| crystal | symmetry | case | functional | remark | result |
|---|---|---|---|---|---|
| trigonal Zr3Ti3NiSb2 | P31m, no. 157 | silver incorporated on the titanium sublattice (AgTi), 1 of 9 replaced | PET-OMAD-S (machine-learned potential) | - | substitution energy 0.6 eV |
| tetragonal Hf2Nb2In | I4/mmm, no. 139 | magnesium incorporated on the indium sublattice (MgIn), 1 of 5 replaced | r2SCAN+rVV10+SOC | doubtful: it includes the strain energy of another functional's geometry | substitution energy 0.8 eV |
| trigonal Cd4Zn4S5Te3 | P3m1, no. 156 | bromine incorporated on the sulfur sublattice (BrS) (site 5 of 5), 1 of 15 replaced | r2SCAN+rVV10 | - | substitution energy 0.9 eV |
| CsKSiF2Br2Cl2 | F222 | - | HSE06 | - | formation energy -2.1 eV per atom |
| hexagonal CaBSi | P-6m2, no. 187 | (11-20) slab, 8.8 Å thick layer | r²SCAN | - | mean distance to the nearest neighbour 2.301 Å; distance between the film's outermost nuclei 7.856 Å; shortest distance between two atoms 1.951 Å |
| tetragonal NbMo2 | I4/mmm, no. 139 | (001) slab, 4.8 Å thick layer | LDA | doubtful: it includes the strain energy of another functional's geometry | surface energy 4.0 J/m² |
| tetragonal TiTaIn2 | P4/mmm, no. 123 | (110) slab, 6.2 Å thick layer | r²SCAN | - | density of states within about 0.2 eV of the Fermi level 0.917 states/eV per atom |
| orthorhombic CaO2 | Pna21, no. 33 | (010) slab, 3.6 Å thick layer | r²SCAN | - | electron affinity 2.1 eV |
| rhombohedral Rh3Cu | R-3m, no. 166 | - | MACE-MPA-0 (machine-learned potential) | - | bulk modulus 222 GPa |
| monoclinic Ga3PAsSb | Cm, no. 8 | bismuth incorporated on the antimony sublattice (BiSb) (site 2 of 2), dopant: Bi, 12.5% | r2SCANh | doubtful: the step to a band edge, which was taken from another method's bands, may not hold here | calculated widest gap near the Fermi level 0.390 eV; calculated gap between filled and empty levels 0.390 eV |
| orthorhombic CoPSe | Pca21, no. 29 | sulfur incorporated on the phosphorus sublattice (SP), 1 of 8 replaced | HSE06 | - | calculated widest gap near the Fermi level 1.431 eV; calculated gap between filled and empty levels 0.000 eV |
| cubic BaSrAl4 | F-43m, no. 216 | neutral vacant barium site (VBa), 24-atom host supercell | LAK | - | density of states within about 0.4 eV of the Fermi level 0.498 states/eV per atom |
| trigonal ScAgSe2 | P-3m1, no. 164 | (10-10) slab, 13.4 Å thick layer | MVS | - | ionization energy 5.9 eV |
| Pd5HgSe | P4/mmm | - | optPBE-vdW | - | density of states within about 0.4 eV of the Fermi level 0.390 states/eV per atom |
| tetragonal Hf3ZrFe4 | P4/mmm, no. 123 | (110) slab, 11.0 Å thick layer | HSE06 | doubtful: it includes the strain energy of another functional's geometry | surface energy 2.9 J/m² |
| monoclinic Cu2Ga4P2Se3S | C2, no. 5 | - | PET-OMAD-S (machine-learned potential) | - | bulk modulus 74 GPa |
| rhombohedral CaSn2 | R-3m, no. 166 | (11-20) slab, 11.1 Å thick layer | HSE06 | - | calculated band gap 0.0 eV |
| TiAu | - | (100) film, about 14 Å thick, with Cu for the outermost Au | GGA-PBEsol | - | density of states within about 0.2 eV of the Fermi level 1.125 states/eV per atom; spin polarisation near the Fermi level 11.47 %; largest spin moment on one atom 1.044 μB |
| hexagonal ScPd2Ga | P63/mmc, no. 194 | (10-10) slab, 11.1 Å thick layer | optB88-vdW | - | calculated band gap 0.0 eV |
| orthorhombic BaAg2SiSe2Te2 | Fmm2, no. 42 | (110) slab, 14.5 Å thick layer | HSE06 | - | calculated band gap 1.9 eV |
| hexagonal Zr3PtCu2Al3 | P-62m, no. 189 | (10-10) slab, 5.7 Å thick layer | r2SCAN+SOC | - | density of states within about 0.2 eV of the Fermi level 0.938 states/eV per atom |
| Sr2Ta2O7 | C2/m | (110) surface, 5.6 Å film | GGA-PBEsol | - | electron affinity 2.6 eV |
| SrRhZn | - | slab model of the (100) surface, slab thickness of about 9 Å, indexed in the ordered cell, Rh atoms nearest the surface replaced with Cu | GGA-PBEsol | - | mean distance to the nearest neighbour 2.631 Å; height between the outermost atoms 6.949 Å; distance from a replaced site to the nearest atom of the rest of the film 2.424 Å |
| Ca | - | slab model of the (0001) surface, approximately 13 Å thick | GGA-PBEsol | - | work function 3.1 eV |